When an O atom (bonded to 1 In, 2 Ga and 1 Zn at 1.86 to 2.25 Å) in amorphous In-Ga-Zn-O (In:Ga:Zn = 4:2:3) (defect-free, melt-quenched sample 6) is calculated with DFT-r2SCAN (remark: such values missed their lab check; a learned potential made the glass), the electric quadrupole coupling constant C_Q of the O-17 nucleus is -2.36 MHz and the asymmetry parameter η of the electric field gradient tensor is 0.86.
We ran r2SCAN+rVV10 on HfCl4 adsorbed on a full inhibitor layer of hexafluoroacetylacetone (enol) (bound by Hhfac → C5HO2F6* + ½ H2; 2.5 per nm²), less one molecule per cell, on Ru (0001), bare (supercell area of 1.57 nm²) (remark: not checked against measurements) and found that its non-dissociative adsorption energy (negative if bound) is -2.97 eV.
When Al at an interstitial site (Alᵢ) in alpha-trisilicon tetranitride (P31c) is calculated with DD-RSH-CAM (remark: the guest may have taken a host atom's site), the r_min(Al–N), charge state q = +1 is 1.80 Å, the r_min(Al–N), charge state q = 0 is 1.81 Å and the r_min(Al–N), charge state q = -1 is 1.81 Å.
We ran rev-vdW-DF2 with HSE06 band edges on substitutional C on the Mg site (C_Mg) in normal spinel magnesium aluminium oxide (Δμi = 0 for all elements, relative to the elemental phases) (remark: not checked against measurements) and found that its E_form (EF at midgap) is 7.51 eV and its lowest-formation-energy charge state at midgap is 2 e.
When Hf₀.₅Zr₀.₅O₂ in the antipolar Pbca structure with a cation-site Sn doping level of 18.8% (fully relaxed, single Hf₁₃Zr₁₃Sn₆O₆₄ SQS) is calculated with r2SCAN+rVV10 (remark: not checked against measurements), the calculated electronic band gap (counting any defect levels) is 4.04 eV.
When substitutional N on the O site (N_O) in indium gallium zinc oxide (InGaZnO₄) (P2/m) (no cation disorder, O site with first shell of 2 Ga + 2 Zn at mean distance 1.99 Å, net spin moment 2 μB in charge state +3 and 1 μB in charge state +2) is calculated with DD-r2SCAN (remark: one charge is never the lowest (negative U); the spin is unsure; an unsure charge correction; such values missed their lab check), the energy released on relaxing charge state +3 from the equilibrium geometry of charge state +2 to its own is 1.46 eV, the Huang–Rhys factor for lattice relaxation after the charge-state change +2 → +3, evaluated in charge state +3 is 61, the effective mode energy in charge state +3, one-dimensional +3/+2 configuration coordinate is 21 meV, the energy released on relaxing charge state +2 from the equilibrium geometry of charge state +3 to its own is 1.71 eV, the Huang–Rhys factor for lattice relaxation after the charge-state change +3 → +2, evaluated in charge state +2 is 64 and the effective mode energy in charge state +2, one-dimensional +3/+2 configuration coordinate is 24 meV.
When gaseous SiMe3(NEtMe) (name: (ethylmethylamino)trimethylsilane) is calculated with binary-encounter-Bethe (BEB) theory on Hartree-Fock orbitals with an ωB97M-V threshold (remark: not checked against measurements), the maximum total ionisation cross section by electron impact is 22.2 Å² and the electron energy at which the ionization cross section peaks is 74 eV.
When a Zn atom (bonded to 4 O; 2.34 Å from the defect) at interstitial H (charge -1; as H on metal; nearest metals Zn at 1.7 Å, In at 2.1 Å, Zn at 2.3 Å, Ga at 2.6 Å and In at 3.2 Å) in amorphous In-Ga-Zn-O (In:Ga:Zn = 1:1:2) is calculated with DFT-r2SCAN (remark: such values missed their lab check; a learned potential made the glass; usually not the lowest form at this charge; the sign means little, as η is near 1), the ⁶⁷Zn quadrupole coupling constant (C_Q) is 21.4 MHz and the asymmetry parameter η of the electric field gradient tensor is 0.95.
We ran r2SCAN-D4/SMD//B3LYP-D4 with 12 explicit outer waters on the aqueous equilibrium [Co(H2O)6]³⁺ + C2H8N2 ⇌ [Co(C2H8N2)(H2O)4]³⁺ + 2 H2O (ligand, in any protonation state: ethylenediamine) (remark: the same calculation in ωB97M-V/SMD missed its lab check; the method's mean absolute error on like measurements is 1.9 log units; a structure keeps a stray imaginary mode) and found that its log10 K_assoc at T = 25 °C is 21.8.
We ran rev-vdW-DF2 on the formation of CH* and OH* from CHOH* on (101̄1)-oriented hexagonal MoSi₂ with a terminating Si layer (remark: this method missed its lab check) and found that its transition-state energy relative to the adsorbed reactant is 0.36 eV.
We ran r2SCAN+rVV10 on wz-ZnS with a cation-site Ca concentration of 16.7% (cell and ions relaxed to zero stress, one Zn₄₀Ca₈S₄₈ SQS cell, single ferroelectric domain) (remark: functionals disagree widely) and found that its clamped-ion contribution to the piezoelectric constant e33 is -0.61 C/m2 and its e33 − e33^(0), with e33^(0) the clamped-ion term is 1.46 C/m2.
When O interstitial in amorphous In-Ga-Zn-O (In:Ga:Zn = 1:2:1) (charge 0, as a peroxide ion, with O bonded to Ga at 1.91 Å, Ga at 2.11 Å, and O bonded to Ga at 1.95 Å, Zn at 2.03 Å) is calculated with DFT-r2SCAN (remark: a learned potential made the glass), the O–O bond distance is 1.471 Å, the wavenumber of the highest harmonic normal mode of the defect in a frozen host is 889 cm-1 and the average net Bader charge on that O is -0.72 e.